Calculated properties

Within rigid-ion Morse (force field), the (1 0 0) face of distrontium silicate (Sr2SiO4) [P21/m] (thickness t = 10.4 Å) is found to have a specific surface energy of 0.64 J/m2.

Within PBEsol+D3(BJ), a Br-for-C substitution in aluminium tetraoxycarbide (Al4CO4) [Cmc21] (1-in-6 replacement) is found to have a cell spin magnetic moment of 1 μ_B and a maximum spin magnetic moment on a single atom of 0.430 μ_B.

Rb substituting for Ba (12-fold site) in Ba4As [R-3m] (1 in 28) was studied in PBEsol, where its density of electronic states g(E) within roughly 0.4 eV on either side of the Fermi level equals 1.342 states/eV per atom.

The (1 1 0) face of Ti4NiZn [P4/mmm] (thickness t = 4.2 Å) was studied in LDA, where its density of electronic states g(E) within roughly 0.2 eV on either side of the Fermi level equals 1.439 states/eV per atom.

Within HSE06, Ga2Al3Sb4P [Cm] is found to have a volume of 27.2 Å³ per atom.

Within LDA, a neutral P antisite on the Ga site (site 2 of 4) in Ga4Al4P5As3 [Pmm2] (32-atom simulation cell) (remark: doubtful) is found to have a cell spin magnetic moment of 0.012 μ_B.

NiGaSi2O6 [R3] was studied in HSE12, where its maximum spin magnetic moment on a single atom equals 1.688 μ_B.

Within vdW-DF2, the (1 1 0) face of Rh5Ni [P4/mmm] (thickness t = 7.5 Å) is found to have a density of electronic states g(E) within roughly 0.2 eV on either side of the Fermi level of 2.119 states/eV per atom.